Simulation summary

Formula  Space group  Case  Theory  Result
Sr5BaS2Te2Se2  Pm, No. 6  -  DFT-PBEsol  orientationally averaged effective hole mass (harmonic average) 0.408 m_e; VRH shear modulus G 26.09 GPa; modulus of elasticity (Hill average) 65.04 GPa; highest phonon frequency at q = 0 for the cell used in the calculation 221.1 cm^-1; alloy formation enthalpy from the P2/m parent compounds Ba3STeSe and Sr3STeSe 10.26 meV/atom; Hill-averaged Poisson ratio 0.246
Sn2SrSe3  Pmc21, No. 26  -  HISS  calculated energy gap 0.86 eV
Sr2GdO4  Pbam  (100) surface, 6.1 Å film  DFT-PBEsol  magnetization M 0.86 μB/atom
AgAuF5  C2/c, No. 15  -  M06-SX  calculated largest Eg near the Fermi energy 2.219 eV; calculated E_gap (HOMO-LUMO) 0.000 eV